Relaxed structures from a DFT study of Ir on Al's site in Ga7AlAs8 (F-43m)

They can include metastable forms and reference structures, such as a clean host or a free molecule. Learned potentials proposed many of the starting structures, and made any amorphous part.

A periodic cell (Al3As32Ga28Ir, charge -2, net moment 2 μB), relaxed in HSE06:
64
Lattice="0 11.3396 0 -11.3396 0 0 0 0 11.3396" pbc="T T T"
Ga -2.842 2.837 0.002
Ga -5.672 5.663 0.001
Ga -8.5 8.493 0.002
As -7.081 1.414 1.416
As -1.417 1.419 1.419
As -4.256 4.25 1.435
As -9.921 4.254 1.414
As -7.086 7.079 1.434
As -1.396 7.091 1.396
As -9.918 9.919 1.419
As -4.245 9.939 1.395
Ga -2.84 0.005 2.839
Ga -0.003 2.84 2.844
Ga -2.833 5.708 2.83
Ga -11.33 8.496 2.84
Ga -5.628 8.503 2.829
Ga -8.497 11.332 2.844
Ga -5.714 2.87 2.879
Ga -8.466 5.622 2.878
As -9.933 1.402 4.248
As -4.213 7.124 4.211
As -1.395 9.94 4.245
As -4.257 1.427 4.256
As -1.438 4.252 4.257
As -9.907 7.079 4.257
As -7.083 9.898 4.257
As -7.034 4.302 4.359
Ga -8.49 2.847 5.629
Ir -5.588 5.747 5.59
Ga -2.831 8.504 5.626
Al -11.335 0 5.663
Ga -2.881 2.871 5.713
Ga 0 5.663 5.671
Ga -8.464 8.455 5.714
Ga -5.673 11.335 5.672
As -4.361 4.301 7.037
As -7.034 6.974 7.036
As -7.087 1.429 7.085
As -1.418 1.414 7.08
As -9.907 4.25 7.085
As -1.435 7.079 7.083
As -9.922 9.919 7.08
As -4.256 9.9 7.082
Ga -11.338 2.839 8.493
Ga -5.632 2.846 8.489
Ga -2.878 5.623 8.465
Ga -8.49 5.704 8.489
Ga -5.713 8.458 8.464
Ga -0.003 8.492 8.498
Ga -8.495 11.337 8.493
Ga -2.844 11.333 8.498
As -9.917 1.418 9.918
As -4.25 1.403 9.933
As -7.085 4.252 9.906
As -1.415 4.253 9.92
As -9.934 7.085 9.933
As -4.259 7.078 9.906
As -7.082 9.92 9.921
As -1.42 9.916 9.916
Al -5.663 -0.001 11.335
Ga -8.493 2.842 11.337
Al -11.337 5.673 11.335
Ga -2.841 8.494 11.33
Ga -11.338 11.338 11.336

A periodic cell (Al3As32Ga28Ir, net moment 2 μB), relaxed in HSE06:
64
Lattice="0 11.3396 0 -11.3396 0 0 0 0 11.3396" pbc="T T T"
Al -0.003 5.676 0.003
Al -5.66 11.333 0.003
As -7.071 1.438 1.429
As -1.413 1.421 1.413
As -9.898 4.265 1.428
As -4.243 4.264 1.417
As -7.072 7.093 1.416
As -1.421 7.085 1.408
As -9.914 9.923 1.414
As -4.251 9.915 1.408
Ga -8.499 0.012 2.83
Ga -11.324 2.837 2.83
Ga -2.838 5.685 2.848
Ga -5.651 8.498 2.847
Ga -0.005 8.505 2.819
Ga -2.83 11.331 2.819
Ga -5.64 2.868 2.868
Ga -8.469 5.696 2.867
As -4.241 1.405 4.247
As -1.41 4.251 4.241
As -9.931 7.095 4.247
As -7.083 9.926 4.241
As -1.418 9.917 4.24
As -9.916 1.42 4.255
As -4.293 7.044 4.282
As -7.035 4.303 4.351
Ga -5.671 -0.001 5.664
Ga -8.5 2.836 5.685
Ga -2.801 2.808 5.651
Ga -11.337 5.666 5.664
Ir -5.656 5.677 5.719
Ga -8.527 8.535 5.651
Ga -2.841 8.494 5.652
Al -0.002 11.333 5.653
As -4.279 4.209 7.013
As -7.127 7.054 7.011
As -7.084 1.412 7.09
As -1.398 1.403 7.092
As -9.925 4.253 7.09
As -1.419 7.085 7.075
As -9.933 9.937 7.092
As -4.251 9.915 7.074
Ga -8.501 0 8.507
Ga -11.335 2.834 8.507
Ga -5.658 2.826 8.497
Ga -8.51 5.677 8.497
Ga -2.859 5.667 8.461
Ga -5.669 8.475 8.46
Ga 0 8.501 8.502
Ga -2.836 11.336 8.501
As -9.913 1.422 9.93
As -4.252 1.406 9.928
As -7.082 4.254 9.901
As -1.427 4.257 9.908
As -9.93 7.083 9.927
As -4.259 7.077 9.905
As -7.078 9.907 9.908
As -1.415 9.922 9.919
Ga -11.335 0.001 11.338
Ga -8.489 2.846 11.337
Ga -2.837 2.835 11.334
Ga -5.672 5.664 11.332
Ga -8.501 8.499 11.333
Ga -2.836 8.5 11.327

A periodic cell (Al3As32Ga28Ir, charge -1, net moment 3 μB), relaxed in HSE06:
64
Lattice="0 11.3396 0 -11.3396 0 0 0 0 11.3396" pbc="T T T"
Al -0.002 5.674 0.001
Ga -2.834 8.502 -0.001
Al -5.662 11.334 0.001
As -7.085 1.415 1.404
As -1.416 1.422 1.418
As -9.921 4.251 1.404
As -4.249 4.253 1.422
As -7.083 7.086 1.422
As -1.416 7.082 1.415
As -9.915 9.92 1.417
As -4.254 9.92 1.415
Ga -8.496 0.001 2.837
Ga -11.334 2.84 2.838
Ga -5.684 2.845 2.841
Ga -8.491 5.652 2.841
Ga 0 8.502 2.833
Ga -2.834 11.336 2.833
Ga -2.854 5.695 2.853
Ga -5.642 8.481 2.853
As -4.248 1.422 4.248
As -1.424 4.255 4.25
As -9.914 7.088 4.248
As -7.081 9.912 4.25
As -9.926 1.409 4.253
As -7.061 4.275 4.268
As -4.294 7.042 4.294
As -1.415 9.921 4.253
Ga -8.488 2.848 5.639
Ga -2.853 8.482 5.641
Ga -5.666 0 5.665
Ga -2.842 2.846 5.684
Ga -11.336 5.67 5.665
Ir -5.682 5.653 5.68
Ga -8.49 8.494 5.684
Al -0.001 11.334 5.661
As -7.078 1.43 7.077
As -1.406 1.414 7.084
As -9.906 4.257 7.078
As -4.269 4.277 7.06
As -7.059 7.067 7.059
As -1.422 7.086 7.08
As -9.922 9.93 7.084
As -4.25 9.913 7.08
Ga -8.494 0.01 8.493
Ga -2.838 0.002 8.497
Ga -11.326 2.841 8.493
Ga -5.641 2.849 8.486
Ga -8.486 5.695 8.485
Ga -2.841 5.652 8.489
Ga -11.333 8.497 8.497
Ga -5.683 8.494 8.489
As -9.921 1.415 9.92
As -4.256 1.41 9.925
As -7.077 4.259 9.905
As -1.405 4.251 9.92
As -9.925 7.08 9.926
As -4.248 7.087 9.913
As -7.085 9.93 9.92
As -1.417 9.918 9.912
Ga -8.493 2.842 11.324
Ga -2.837 2.837 11.334
Ga -5.665 5.67 11.337
Ga -8.498 8.499 11.334
Ga -0.001 11.335 11.338

A periodic cell (Al3As32Ga28Ir, charge +2), relaxed in DD-RSH-CAM:
64
Lattice="0 11.3396 0 -11.3396 0 0 0 0 11.3396" pbc="T T T"
Al -0.009 5.691 0.008
Ga -2.825 8.511 0.005
Al -5.645 11.327 0.008
As -7.086 1.42 1.409
As -1.413 1.415 1.413
As -9.915 4.25 1.408
As -4.246 4.253 1.397
As -7.083 7.089 1.395
As -1.437 7.085 1.436
As -9.921 9.923 1.413
As -4.252 9.898 1.436
Ga -8.508 0.009 2.824
Ga -11.326 2.828 2.824
Ga -5.614 2.823 2.811
Ga -2.842 5.626 2.842
Ga -8.513 5.722 2.811
Ga -5.711 8.493 2.841
Ga -0.006 8.511 2.825
Ga -2.825 11.33 2.824
As -4.249 1.403 4.248
As -1.397 4.253 4.246
As -9.932 7.087 4.248
As -7.081 9.939 4.246
As -9.916 1.42 4.256
As -7.038 4.297 4.268
As -4.346 6.99 4.35
As -1.437 9.899 4.25
Ga -2.813 2.825 5.612
Ga -8.51 8.523 5.612
Al -0.009 11.327 5.646
Ga -5.67 0.005 5.669
Ga -8.506 2.83 5.696
Ir -5.707 5.628 5.7
Ga -11.331 5.667 5.668
Ga -2.839 8.495 5.713
As -4.272 4.305 7.033
As -7.031 7.064 7.032
As -7.082 1.416 7.082
As -1.411 1.421 7.084
As -9.921 4.255 7.082
As -1.396 7.088 7.083
As -9.914 9.925 7.084
As -4.247 9.939 7.081
Ga -8.503 0.008 8.503
Ga -2.824 0.01 8.508
Ga -11.327 2.832 8.503
Ga -5.696 2.833 8.504
Ga -8.503 5.64 8.503
Ga -2.812 5.723 8.513
Ga -11.326 8.512 8.508
Ga -5.613 8.524 8.512
As -9.922 1.413 9.921
As -4.258 1.421 9.913
As -1.41 4.25 9.914
As -7.082 4.255 9.92
As -9.914 7.078 9.913
As -4.25 7.087 9.933
As -7.086 9.925 9.915
As -1.413 9.923 9.92
Ga -11.336 0 11.336
Ga -8.503 2.832 11.326
Ga -2.824 2.827 11.326
Ga -5.669 5.666 11.331
Ga -8.509 8.511 11.326

A periodic cell (Al3As32Ga28Ir, charge +1, net moment 1 μB), relaxed in DD-RSH-CAM:
64
Lattice="0 11.3396 0 -11.3396 0 0 0 0 11.3396" pbc="T T T"
Ga -8.505 2.83 0.001
Al -0.001 5.679 0
Ga -2.823 8.513 0
Al -5.656 11.336 0
As -7.077 1.429 1.426
As -1.413 1.422 1.412
As -9.906 4.259 1.426
As -4.242 4.262 1.411
As -7.075 7.093 1.41
As -1.41 7.088 1.409
As -9.914 9.923 1.412
As -4.248 9.926 1.409
Ga -8.502 0.004 2.832
Ga -11.331 2.834 2.832
Ga -5.628 2.853 2.846
Ga -8.482 5.707 2.846
Ga -2.827 5.673 2.827
Ga -5.663 8.508 2.826
Ga -0.001 8.513 2.822
Ga -2.823 11.335 2.822
As -4.25 1.402 4.249
As -1.412 4.262 4.242
As -9.933 7.087 4.249
As -7.074 9.924 4.242
As -1.41 9.926 4.247
As -9.923 1.413 4.254
As -7.053 4.282 4.345
As -4.28 7.056 4.279
Ga -2.849 2.855 5.628
Ga -8.481 8.487 5.628
Ga -8.518 2.819 5.696
Ga -11.337 5.665 5.671
Ir -5.661 5.673 5.658
Ga -2.827 8.508 5.663
Ga -5.672 11.338 5.671
Al -0.001 11.335 5.655
As -7.089 1.405 7.089
As -1.427 1.43 7.075
As -9.931 4.247 7.089
As -4.349 4.285 7.052
As -7.049 6.986 7.051
As -1.411 7.093 7.074
As -9.906 9.909 7.075
As -4.243 9.924 7.073
Ga -2.833 0.005 8.501
Ga -5.696 2.819 8.518
Ga -0.002 2.83 8.505
Ga -8.517 5.641 8.517
Ga -2.847 5.708 8.482
Ga -11.33 8.503 8.501
Ga -5.628 8.489 8.482
Ga -8.505 11.333 8.505
As -9.923 1.412 9.923
As -4.255 1.413 9.922
As -7.089 4.247 9.93
As -1.426 4.259 9.905
As -9.924 7.08 9.923
As -4.25 7.087 9.933
As -7.076 9.909 9.906
As -1.413 9.922 9.912
Ga -2.832 2.834 11.331
Ga -5.671 5.665 11.337
Ga -8.503 8.503 11.33
Ga 0.001 11.337 11.337

A periodic cell (Al3As32Ga28Ir), relaxed in DD-RSH-CAM:
64
Lattice="0 11.3396 0 -11.3396 0 0 0 0 11.3396" pbc="T T T"
Ga -8.51 2.825 0.021
Ga -5.677 5.658 -0.001
Ga -8.5 8.495 -0.001
As -7.071 1.43 1.442
As -1.412 1.424 1.414
As -9.906 4.265 1.441
As -4.249 4.261 1.425
As -7.075 7.086 1.425
As -1.383 7.099 1.383
As -9.913 9.923 1.413
As -4.236 9.952 1.383
Ga -2.828 0.007 2.828
Ga 0.001 2.837 2.843
Ga -2.799 5.691 2.797
Ga -11.329 8.508 2.828
Ga -5.644 8.535 2.798
Ga -8.499 11.335 2.843
Ga -5.657 2.883 2.888
Ga -8.454 5.678 2.888
As -1.428 4.261 4.249
As -4.188 7.146 4.177
As -1.387 9.949 4.237
As -9.924 1.411 4.253
As -4.257 1.41 4.257
As -9.926 7.079 4.257
As -7.074 9.906 4.25
As -7.031 4.305 4.436
Ir -5.569 5.768 5.576
Ga -2.806 8.529 5.641
Al -11.332 0.004 5.661
Ga -8.516 2.821 5.691
Ga -2.892 2.884 5.659
Ga -0.001 5.658 5.676
Ga -8.452 8.444 5.66
Ga -5.678 11.335 5.677
As -4.443 4.298 7.04
As -7.039 6.891 7.041
As -7.101 1.4 7.1
As -1.442 1.43 7.069
As -9.937 4.235 7.101
As -1.429 7.084 7.073
As -9.906 9.895 7.069
As -4.251 9.906 7.072
Ga -5.693 2.813 8.524
Ga -0.021 2.826 8.508
Ga -8.524 5.643 8.525
Ga -2.89 5.677 8.454
Ga -5.66 8.445 8.453
Ga -0.001 8.495 8.496
Ga -8.509 11.316 8.508
Ga -2.841 11.334 8.496
As -9.922 1.413 9.92
As -4.251 1.406 9.925
As -7.103 4.234 9.939
As -1.442 4.265 9.905
As -9.93 7.086 9.927
As -4.256 7.08 9.926
As -7.071 9.894 9.905
As -1.413 9.923 9.912
Ga -11.337 -0.001 11.337
Al -5.663 0.004 11.331
Ga -2.841 2.836 11.338
Al -11.331 5.673 11.331
Ga -2.827 8.508 11.328

A periodic cell (Al3As32Ga28Ir, charge -1, net moment 1 μB), relaxed in DD-RSH-CAM:
64
Lattice="0 11.3396 0 -11.3396 0 0 0 0 11.3396" pbc="T T T"
Ga -8.485 2.849 0.005
Ga -2.845 2.838 0.006
Ga -8.497 8.491 0.005
As -7.064 1.44 1.437
As -1.412 1.421 1.416
As -9.896 4.27 1.434
As -4.251 4.264 1.438
As -7.073 7.085 1.437
As -1.398 7.091 1.382
As -9.914 9.922 1.415
As -4.246 9.938 1.383
Ga -8.493 0.002 2.836
Ga -2.837 0.001 2.823
Ga -11.333 2.843 2.837
Ga -2.811 5.703 2.831
Ga -11.336 8.5 2.824
Ga -5.633 8.522 2.831
Ga -5.67 2.89 2.911
Ga -8.45 5.666 2.908
As -9.931 1.404 4.248
As -4.195 7.139 4.209
As -1.387 9.95 4.233
As -4.246 1.411 4.26
As -1.425 4.248 4.254
As -9.926 7.091 4.258
As -7.087 9.91 4.254
As -7.046 4.296 4.44
Ir -5.588 5.75 5.579
Ga -2.806 8.527 5.636
Al -11.334 0.002 5.662
Ga -8.522 2.816 5.685
Ga -2.848 2.842 5.692
Ga -0.001 5.661 5.671
Ga -8.495 8.488 5.69
Ga -5.676 11.334 5.672
As -4.377 4.253 6.986
As -7.087 6.955 6.984
As -7.093 1.406 7.1
As -1.41 1.404 7.085
As -9.932 4.243 7.101
As -1.431 7.081 7.079
As -9.93 9.927 7.086
As -4.253 9.903 7.077
Ga -2.895 5.635 8.431
Ga -5.7 8.437 8.428
Ga -5.646 2.829 8.49
Ga -0.01 2.83 8.513
Ga -8.509 5.687 8.492
Ga -0.003 8.492 8.502
Ga -8.502 11.326 8.512
Ga -2.844 11.331 8.502
As -9.911 1.424 9.932
As -4.253 1.403 9.936
As -7.085 4.251 9.898
As -1.437 4.264 9.912
As -9.933 7.082 9.937
As -4.269 7.067 9.892
As -7.07 9.897 9.911
As -1.418 9.917 9.917
Ga -11.336 0 11.336
Al -5.665 0.002 11.336
Al -11.335 5.67 11.336
Ga -5.677 5.66 11.337
Ga -2.846 8.491 11.315

A periodic cell (Al3As32Ga28Ir, charge -2, net moment 2 μB), relaxed in DD-RSH-CAM:
64
Lattice="0 11.3396 0 -11.3396 0 0 0 0 11.3396" pbc="T T T"
Ga -2.843 2.838 0.002
Ga -5.673 5.663 0
Ga -8.499 8.493 0.002
As -7.078 1.412 1.413
As -1.417 1.419 1.419
As -4.258 4.249 1.435
As -9.923 4.257 1.412
As -7.087 7.078 1.434
As -1.394 7.09 1.394
As -9.918 9.919 1.419
As -4.246 9.942 1.392
Ga -2.841 0.006 2.84
Ga -0.003 2.841 2.844
Ga -2.831 5.706 2.828
Ga -11.329 8.495 2.841
Ga -5.63 8.505 2.827
Ga -8.496 11.332 2.844
Ga -5.716 2.87 2.88
Ga -8.466 5.62 2.879
As -4.208 7.129 4.206
As -1.393 9.943 4.246
As -9.937 1.399 4.251
As -4.257 1.428 4.257
As -1.438 4.251 4.258
As -9.906 7.079 4.257
As -7.084 9.898 4.258
As -7.034 4.302 4.362
Ga -8.491 2.846 5.628
Ir -5.582 5.752 5.583
Ga -2.829 8.506 5.628
Al -11.337 -0.001 5.663
Ga -2.882 2.871 5.716
Ga 0 5.663 5.671
Ga -8.464 8.454 5.716
Ga -5.673 11.336 5.672
As -4.364 4.302 7.036
As -7.033 6.971 7.035
As -7.087 1.431 7.085
As -1.415 1.412 7.077
As -9.906 4.25 7.085
As -1.435 7.078 7.084
As -9.923 9.921 7.077
As -4.258 9.9 7.083
Ga -11.337 2.84 8.493
Ga -5.63 2.845 8.491
Ga -2.88 5.621 8.465
Ga -8.492 5.706 8.49
Ga -5.716 8.456 8.464
Ga -0.003 8.492 8.497
Ga -8.495 11.337 8.493
Ga -2.844 11.333 8.497
As -9.916 1.418 9.918
As -4.253 1.399 9.937
As -7.085 4.252 9.904
As -1.412 4.257 9.921
As -9.938 7.082 9.937
As -4.259 7.078 9.905
As -7.079 9.922 9.923
As -1.42 9.916 9.916
Ga -8.493 2.842 11.336
Al -11.338 5.672 11.337
Ga -2.842 8.493 11.329
Ga -11.338 11.338 11.335
Al -5.664 11.338 11.336

A periodic cell (Al3As32Ga28Ir, net moment 2 μB), relaxed in DD-RSH-CAM:
64
Lattice="0 11.3396 0 -11.3396 0 0 0 0 11.3396" pbc="T T T"
Al -0.003 5.676 0.005
Al -5.66 11.333 0.005
As -7.068 1.438 1.427
As -1.413 1.422 1.413
As -9.898 4.267 1.426
As -4.242 4.266 1.417
As -7.07 7.094 1.416
As -1.419 7.083 1.406
As -9.914 9.923 1.414
As -4.253 9.917 1.405
Ga -8.498 0.011 2.83
Ga -11.325 2.838 2.83
Ga -2.839 5.688 2.849
Ga -5.648 8.497 2.848
Ga -0.005 8.505 2.819
Ga -2.83 11.331 2.819
Ga -5.638 2.868 2.869
Ga -8.469 5.698 2.867
As -4.24 1.404 4.248
As -1.41 4.253 4.24
As -9.931 7.096 4.248
As -7.082 9.925 4.24
As -1.415 9.921 4.242
As -9.918 1.418 4.257
As -7.035 4.303 4.35
As -4.298 7.038 4.287
Ga -2.843 8.492 5.648
Ga -8.501 2.836 5.686
Ga -2.798 2.807 5.652
Ga -11.338 5.666 5.664
Ir -5.663 5.671 5.721
Ga -8.529 8.537 5.651
Ga -5.67 11.338 5.664
Al -0.002 11.334 5.652
As -4.279 4.209 7.011
As -7.127 7.055 7.008
As -7.082 1.412 7.09
As -1.394 1.399 7.09
As -9.925 4.254 7.09
As -1.42 7.086 7.074
As -9.936 9.942 7.09
As -4.25 9.914 7.073
Ga -8.501 0.001 8.508
Ga -11.333 2.834 8.508
Ga -5.657 2.826 8.497
Ga -8.51 5.678 8.497
Ga -2.859 5.666 8.46
Ga -5.67 8.475 8.458
Ga 0 8.5 8.502
Ga -2.837 11.335 8.501
As -9.913 1.422 9.931
As -4.255 1.403 9.931
As -7.081 4.255 9.9
As -1.424 4.26 9.911
As -9.933 7.08 9.93
As -4.26 7.077 9.903
As -7.075 9.91 9.911
As -1.416 9.921 9.918
Ga -11.336 0 11.338
Ga -8.488 2.847 11.336
Ga -2.837 2.836 11.335
Ga -5.671 5.665 11.331
Ga -8.501 8.499 11.334
Ga -2.837 8.498 11.325

A periodic cell (Al3As32Ga28Ir, charge -1, net moment 3 μB), relaxed in DD-RSH-CAM:
64
Lattice="0 11.3396 0 -11.3396 0 0 0 0 11.3396" pbc="T T T"
Al -0.003 5.674 0.003
Al -5.662 11.333 0.002
As -7.083 1.412 1.401
As -1.416 1.422 1.418
As -9.923 4.253 1.4
As -4.249 4.254 1.422
As -7.082 7.086 1.422
As -1.414 7.081 1.412
As -9.915 9.92 1.417
As -4.255 9.922 1.413
Ga -8.496 0 2.837
Ga -11.334 2.84 2.837
Ga -5.684 2.843 2.84
Ga -8.493 5.652 2.84
Ga 0.001 8.502 2.834
Ga -2.834 11.337 2.834
Ga -2.854 5.696 2.853
Ga -5.641 8.482 2.852
As -4.248 1.422 4.248
As -1.424 4.255 4.249
As -9.913 7.088 4.249
As -7.08 9.912 4.249
As -9.93 1.405 4.255
As -7.063 4.273 4.264
As -4.294 7.042 4.293
As -1.413 9.923 4.254
Ga -8.489 2.847 5.638
Ga -2.853 8.482 5.64
Ga -5.666 -0.001 5.665
Ga -2.841 2.844 5.684
Ga -11.336 5.67 5.665
Ir -5.684 5.652 5.681
Ga -8.492 8.495 5.684
Al -0.003 11.333 5.661
As -7.078 1.431 7.077
As -1.402 1.411 7.082
As -9.905 4.258 7.077
As -4.266 4.275 7.061
As -7.06 7.07 7.061
As -1.422 7.086 7.08
As -9.924 9.934 7.082
As -4.249 9.913 7.08
Ga -8.494 0.011 8.493
Ga -2.838 0.002 8.497
Ga -11.325 2.842 8.493
Ga -5.639 2.848 8.487
Ga -8.488 5.697 8.487
Ga -2.84 5.652 8.491
Ga -11.333 8.497 8.497
Ga -5.683 8.496 8.491
As -9.921 1.415 9.92
As -4.258 1.407 9.929
As -7.077 4.259 9.903
As -1.402 4.253 9.923
As -9.929 7.077 9.93
As -4.249 7.087 9.913
As -7.083 9.934 9.923
As -1.417 9.918 9.912
Ga -8.493 2.842 11.323
Ga -2.837 2.838 11.334
Ga -5.666 5.67 11.336
Ga -8.498 8.499 11.334
Ga -2.835 8.502 11.338
Ga 0 11.336 11.338

A periodic cell (Al3As32Ga28Ir, charge -1, atomic moments summing to 0.7 μB), relaxed in r2SCAN:
64
Lattice="0 11.3396 0 -11.3396 0 0 0 0 11.3396" pbc="T T T"
Ga -8.506 2.832 0.007
Ga -2.843 2.837 0.001
As -7.08 1.43 1.436
As -1.422 1.421 1.419
As -9.933 4.252 1.41
As -4.257 4.261 1.428
As -7.091 7.086 1.425
As -1.399 7.107 1.397
As -9.92 9.923 1.414
As -4.247 9.949 1.404
Ga -2.845 0.02 2.842
Ga -0.006 2.837 2.84
Ga -8.499 5.652 2.845
Ga -2.82 5.702 2.814
Ga -5.639 8.506 2.817
Ga 0 8.515 2.836
Ga -8.502 11.335 2.841
Ga -5.698 2.904 2.89
As -9.933 1.407 4.246
As -9.929 7.082 4.246
As -4.217 7.119 4.209
As -1.408 9.948 4.244
As -4.271 1.442 4.267
As -1.434 4.262 4.252
As -7.078 9.904 4.251
As -7.088 4.346 4.368
Ga -8.51 2.848 5.647
Ir -5.596 5.745 5.595
Ga -2.824 8.504 5.632
Ga -5.68 0.002 5.677
Al 0 0.005 5.657
Ga -2.895 2.904 5.693
Ga -0.003 5.667 5.676
Ga -8.457 8.438 5.67
As -7.045 6.917 7.043
As -7.089 1.441 7.086
As -1.44 1.43 7.076
As -9.927 4.244 7.093
As -4.374 4.347 7.087
As -1.429 7.087 7.086
As -9.906 9.908 7.071
As -4.254 9.903 7.074
Ga -5.651 2.847 8.508
Ga -0.01 2.831 8.501
Ga -8.518 5.666 8.516
Ga -2.848 5.652 8.495
Ga -5.674 8.439 8.455
Ga -11.338 8.504 8.495
Ga -8.492 11.335 8.487
Ga -2.846 11.335 8.498
As -9.916 1.409 9.912
As -4.25 1.406 9.93
As -7.097 4.242 9.925
As -1.414 4.251 9.927
As -9.934 7.097 9.93
As -4.248 7.083 9.925
As -7.076 9.908 9.901
As -1.419 9.923 9.917
Al -5.662 0.004 11.336
Ga 0.001 0.004 11.335
Ga -5.679 5.668 11.338
Al -0.001 5.682 11.335
Ga -8.499 8.503 11.334
Ga -2.839 8.514 11.338
